Within optB88-vdW//r²SCAN+rVV10, the reaction N-H* + MoCl5 → N-MoCl4* + HCl on a-Si<sub>3</sub>N<sub>4</sub> with 4.3 F/nm² and 4.3 NH/nm² (1.16 nm² supercell) (remark: r2SCAN+rVV10 missed its lab check on barriers; its edge-sharing tetrahedra may be unusually reactive; one patch of a glass that a learned potential made; the slab has a lower form) is found to have a reaction barrier from the adsorbed state of 0.91 eV and a transition-state energy relative to the separated reactants of -0.12 eV.
Within optB86b-vdW, a parallel bilayer of WSi2N4 on MoSi2N4 in AbBcBbA CaAbAaC stacking (sites lettered from the bottom, anions in capitals, strained to a common lattice) (remark: not checked against measurements; sensitive to the choice of valence shells) is found to have an energy relative to AbBcBbA BcCaCcB stacking of -0.05 meV per unit cell and a vertical distance between the nearest atomic planes of adjacent layers of 2.988 angstrom.
Within LAK + Boltzmann transport with a constant relaxation time, ScRe<sub>2</sub> (P6<sub>3</sub>/mmc) (crystal structure from r2SCAN) (remark: the same calculation in r2SCAN missed its lab check on Hall coefficients for a constant mean free path; the mean Hall coefficient's sign depends on the scattering that is assumed) is found to have an ordinary R<sub>H</sub> (B ∥ a, B → 0, 295 K) of -1.01 ×10⁻¹⁰ m³/C, a 295 K low-field ordinary Hall coefficient (B along c, electrons negative, holes positive) of 5.28 ×10⁻¹⁰ m³/C and a 295 K ordinary Hall coeff. (low field, avg. over directions, − for electrons, + for holes) of 1.09 ×10⁻¹⁰ m³/C.
Within rev-vdW-DF2//r²SCAN+rVV10, H2 adsorbed on fluorinated α-Al2O3(0001), with 15.3 bridging F per nm² (coverage 0.73 per nm², intact) (remark: not checked against measurements) is found to have a binding energy to the surface (negative if bound) of -0.04 eV.
the gas-phase dissociation AlCl2(OiPr) → AlCl2 + OiPr was studied in r²SCAN-D4//ωB97X-D3(BJ) (remark: not checked against measurements), where its BDE at 0 K equals 4.62 eV.
The reaction [C4H9S]* + WCl5 → Cl* + [C4H9S]WCl4 at a full inhibitor layer of butanethiol (bound by BuSH → C4H9S* + ½ H2; 5.6 per nm²), less one molecule per cell, on clean TiN (100) facet (1.78 nm² slab cell, gas phase at 10 Pa) was studied in transition-state theory on r²SCAN+rVV10 (remark: not checked against measurements; from a constrained structure, not a true saddle; its electronic state is in doubt; the reference layer relaxed to a lower form; the top may be a constrained point on the way into the layer; with estimated vibrations), where its Arrhenius activation energy for reaction from the adsorbed state (400 °C) equals 0.82 eV, its log₁₀ of the Arrhenius prefactor for the surface reaction starting from the adsorbed state, in s⁻¹, at 400 °C equals 12.2 and its log10 k<sub>fwd</sub> (k<sub>fwd</sub> in s⁻¹, adsorbed reactant) at 400 °C equals 6.0.
Within DD-r²SCAN + one-dimensional multiphonon theory with HSE06 coupling, a vacancy on the C sublattice in 4H-carborundum (k configuration on the C sublattice, M(q = +2) = 0 μ_B, M(q = +1) = 1 μ_B) (remark: the carrier changes its orbital on the way; from an extrapolated curve; other routes probably dominate; such values missed their lab check badly, and real capture can be far faster) is found to have a direct multiphonon electron capture cross-section at 300 K, charge state +2 of 6.9e-20 cm².
Within r²SCAN, the asymmetric 33.6° grain boundary (-2 -13 5)/(-3 -3 2) (Σ33) in bcc Nb is found to have a largest interstitial void radius (void center to nearest nucleus) of 2.21 angstrom.
Within PBEsol, NbOI<sub>2</sub>-structured monolayer NbOCl<sub>2</sub> (biaxial strain of +2%, optimized from a polar starting geometry) (remark: not checked against measurements) is found to have a 2D stress along the metal-oxygen chain axis (positive if tensile) of 1.97 N/m and a 2D stress along the halogen-bridged axis (positive if tensile) of 1.42 N/m.
Within harmonic transition-state theory on rev-vdW-DF2, the reaction RhCl(PF3)* → RhCl* + PF3* on Rh(111) precovered with 6.0 O per nm² (1.01 nm² cell) (remark: this method missed its lab check on clean surfaces' barriers; the barrier may be too high, as the path starts above the reactants' lowest state; the layer rearranges into a higher form than its reference, and a lower one may exist; the barrier may be too low, as DFT didn't follow the whole path) is found to have a decadic logarithm of the forward rate coefficient in s⁻¹ at 200 °C of 3.3, a decadic logarithm of the forward rate coefficient in s⁻¹ at 300 °C of 4.9, a decadic logarithm of the forward rate coefficient in s⁻¹ at 400 °C of 6.1 and a log10 of the site-normalized backward rate constant in s⁻¹ at unit coverages, 300 °C of 0.7.
Ru in place of one Nb atom 3.3 Å below the Si-terminated NbSi2(10-12) surface was studied in rev-vdW-DF2, where its height of Ru relative to the top atomic plane of the clean surface equals -3.43 angstrom, its Δr(Ru) relative to the lattice site equals 0.16 angstrom, its nearest Ru–Si separation equals 2.50 angstrom, its atoms-in-molecules (AIM) charge of ruthenium equals -0.66 e and its maximum displacement of the host atoms equals 0.26 angstrom.
Ta cluster with 6 atoms on Al(111) (no reaction with the surface) was studied in r²SCAN+rVV10 (remark: this method missed its lab check; a larger cell may hold a lower, longer shape; rests on an intact structure that is metastable against reacting with the surface; the program warned about an electronic state), where its energy of the heaped or upright form less the flat-lying form equals -0.07 eV.
the CH<sub>2</sub>CCH<sub>2</sub>/Ru(0001) adsorption system was studied in optB88-vdW//rev-vdW-DF2 (remark: the same calculation in rev-vdW-DF2 missed its lab check), where its ΔE<sub>ads</sub> (negative for stable adsorption) equals -2.42 eV and its formation energy (reference species: CH<sub>4</sub>(g), H<sub>2</sub>(g)) equals 2.22 eV.
Te replacing S in 3R-molybdenum(IV) sulfide (R3m) (lattice site of multiplicity 3 and Wyckoff letter a, bonded to 3 Mo, bond lengths averaging 2.40 Å) was studied in r²SCAN+rVV10, where its Bader charge on Te for defect charge state q = 0 equals -0.05 e.
P substitution for Si at the (101) TB in MnP-type NiSi (1.01 nm² per solute atom) was studied in RPBE (remark: not checked against measurements; the fracture surfaces are metastable), where its Δ(2γ_int) per solute atom in the Rice-Wang model, solute at its most stable site on either fracture surface (negative = embrittling) equals -0.88 eV.
Randomly placed Si vacancies in Pt2Si (I4/mmm) (6.1 per 100 lattice sites, or 18% of the Si sites) was studied in PBEsol (remark: even the perfect host changes shape in PBEsol, so it may not keep this structure), where its typical nearest-neighbor distance d(Si–Si) equals 3.88 angstrom, its typical interatomic distance from silicon to the closest platinum atom equals 2.40 angstrom and its typical nearest-neighbor distance d(Pt–Pt) equals 2.73 angstrom.
A C atom (bonded to 2 H and 2 C; C-C 1.52 to 1.53 Å) of gaseous butylamine (BuNH2) (one molecule in free space) was studied in RPBE ΔSCF on r²SCAN+rVV10 geometries, where its C 1s binding energy (referenced to the vacuum level, calibrated to one measured line) equals 290.35 eV and its ΔBE(C 1s) vs. gas-phase CH<sub>4</sub> (reference C bonded to 4 H) equals -0.49 eV.
Within ωB97M-V//ωB97X-D3(BJ), the gas-phase dissociation RhCp(CO)2⁻ → RhCp(CO)⁻ + CO (remark: not checked against measurements) is found to have a 0 K dissociation energy of 1.13 eV.
Within r²SCAN, the Mo adatom on bcc Mo(110) (ideal cut) (remark: this method missed its lab check) is found to have a diffusion barrier E<sub>m</sub> along [001] of 0.58 eV, an E<sub>act</sub> for diffusion along [001] (formation energy + hopping barrier) of 1.76 eV, a migration energy perpendicular to [001] of 0.58 eV and a total diffusion barrier perpendicular to [001] (formation energy plus migration barrier) of 1.76 eV.
Within ωB97M-V//ωB97X-D3(BJ), gaseous FeCpH⁻ (anion of: (cyclopentadienyl)hydridoiron) is found to have a spin degeneracy of the electronic ground state of 4.
Within r²SCAN, an In atom (bonded to 5 O at 2.08 to 2.18 Å) in amorphous In-Ga-Zn oxide (In:Ga:Zn = 2:1:1) (defect-free, quenched sample 5) (remark: such values missed their lab check, which had only other elements; a learned potential made the glass) is found to have a ¹¹⁵In NQCC (C_Q) of 159 MHz and a quadrupole asymmetry parameter η of 0.66.
Within rev-vdW-DF2, an ordered monolayer of the phosphonic acid C12H24F3O3P (R-PO(OH)2 → RPO3H* + ½ H2, R = 12,12,12-trifluorododecyl) on bare W(110) (4.72 molecules per nm², 1 per cell) is found to have a n(gauche) for the tail bonds of 0 per cell, a mean number of surface anchoring bonds of 3 per molecule and an average O(molecule)–W(surface) bond distance of 2.27 angstrom.
Within rev-vdW-DF2, the (1 0 0) face of pentamolybdenum trisilicide (I4/mcm) (outer planes as cut: Si2/Mo2/Mo2/Si2 at depths of 0.0/0.6/1.0/1.6 Å, axes: 9.7 × 9.7 × 4.9 Å) (remark: not checked against measurements) is found to have a surface energy σ (at mid-range chemical potentials) of 2.6 J/m2, a surface energy σ (Si-poor limit) of 2.6 J/m2 and a surface energy σ (Si-rich limit) of 2.5 J/m2.
The initial uptake of MoCl5 after the inhibitor acetylacetone (enol) (100 Pa; a layer with a one-molecule gap in each cell wherever it stays) on bare Mo(110) surface relative to amorphous SiO<sub>2</sub> with 4.1 OH nm⁻² (at 10 Pa precursor) was studied in transition-state theory on optB88-vdW//r²SCAN+rVV10 (no better than guessing on published processes) (remark: r2SCAN+rVV10 missed its lab check on sticking probabilities; first steps on ideal surfaces, not a film's selectivity; one patch of a glass that a learned potential made; the slab has a lower form; this approach missed its lab check on selectivity; uptake on Mo(110) may be too high; uptake on SiO2 may be too low), where its log10[uptake rate on Mo(110) / uptake rate on SiO<sub>2</sub>] at 250 °C equals 0.0, its log10[uptake rate on Mo(110) / uptake rate on SiO<sub>2</sub>] at 400 °C equals 0.4 and its log10[uptake rate on Mo(110) / uptake rate on SiO<sub>2</sub>] at 550 °C equals 1.0.
An O atom (bonded to 1 In, 1 Ga and 2 Zn; 3.23 Å from the defect) at an O vacancy holding one H (charge -1; as H on metal; the missing O was bonded to 1 In, 1 Ga and 1 Zn; nearest metals In at 1.5 Å, Ga at 1.6 Å, Ga at 2.6 Å, Ga at 3.5 Å and Ga at 3.6 Å) in a-InGaZnO<sub>4</sub> was studied in HSE06 on r²SCAN geometries (remark: such values missed their lab check; a learned potential made the glass; the structure isn't a minimum in HSE06; metals trap two of the electrons, and in HSE06 such forms are almost never as stable as charge +1), where its oxygen-17 quadrupolar coupling C_Q equals -2.41 MHz.
As replacing Ti in lead zirconate titanate 50/50 (R3m) was studied in r²SCAN with HSE06 band edges (remark: this method missed its lab check), where its highest thermodynamically stable charge state equals 1 e and its minimum stable charge state equals -1 e.
Within transition-state theory on rev-vdW-DF2//r²SCAN+rVV10, the reaction GeCl4 → GeCl3* + Cl* (opening one of the surface's Si-Si bonds) on Si(100)-(2×1), with one H on each dimer atom (1.18 nm² cell, gas at 10 Pa) (remark: this method missed its lab check on sticking probabilities; from a constrained structure, not a true saddle; with estimated vibrations) is found to have a log10 k<sub>fwd</sub> (k<sub>fwd</sub> in s⁻¹, adsorbed reactant) at 250 °C of -1.1.
interstitial Rh in amorphous Ta<sub>40</sub>W<sub>35</sub>Si<sub>25</sub> (starting positions at the largest voids, after relaxation, mean over sites) was studied in PBEsol on r²SCAN geometries (remark: not checked against measurements; a learned potential made the glass; the glass settled further at some sites), where its insertion energy relative to bulk Rh equals -0.48 eV.
A W interstitial in ferroelectric lithium metatantalate (R3c) was studied in G0W0@r²SCAN + r²SCAN relaxation energies (remark: a lower state may be missing; spin-orbit coupling matters here, and is left out; less sure for a partly filled d or f shell; an unsure finite-size correction; the host's gap is unsure; the guest may have taken a host atom's site; not converged with the cell's size; not checked against measurements), where its transition level ε(6+/5+) measured from the VBM equals 3.17 eV.
Within r²SCAN-D4/SMD//B3LYP-D4, OH⁻-mediated In–O bond scission in the In<sub>2</sub>O<sub>3</sub> model cluster In(OH)<sub>2</sub>(H<sub>2</sub>O)-OIn(OH)<sub>2</sub>(H<sub>2</sub>O) in water (1 M etchant, +3 explicit H2O, hydrolytic cleavage) (remark: this method missed its lab check; the change with temperature is unreliable; the metal has fewer neighbors than in many solids, so may react far more easily than its film; the metal may hold too few waters; ωB97M-V's barriers on metals are below measured ones; forms with a further bridge, which can be much lower, were left out) is found to have a log10(k<sub>Eyring</sub>/s⁻¹) per bond at 80 °C with 1 mol/L etchant of 8.9.
the reactant complex of the gas-phase reaction Si(OCH3)3(CH2CH2CH3) + cyclo[OSiH2OSiH2OSiH2OSiH2] → Si(OCH3)2(CH2CH2CH3)(OSiH2OSiH2OSiH2OSiH2OCH3) (singlet; second reactant: a molecular model of a siloxane ring of four Si; surface modeled: silica) was studied in r²SCAN-D4//ωB97X-D3(BJ) (remark: not checked against measurements), where its enthalpy relative to the separated reactants at 298 K equals -41.6 kJ/mol.
HfRe<sub>2</sub> (P6<sub>3</sub>/mmc) (crystal structure from r2SCAN) was studied in r²SCAN + Boltzmann transport with a constant mean free path (remark: this method missed its lab check; the bands' parts of the mean Hall coefficient nearly cancel, so unequal scattering could change even its sign), where its apparent Hall density at T = 295 K based on the magnitude of the average R<sub>H</sub> equals 8.17 ×10²² cm⁻³ and its Hall mobility per nm of mean free path at 295 K equals 0.632 cm² V⁻¹ s⁻¹.